Calculated properties

CrMoAs2 (Pmc21), (110)-oriented surface, t_film = 11.6 Å by DFT (PBEsol) => surface energy σ 1.5 J/m²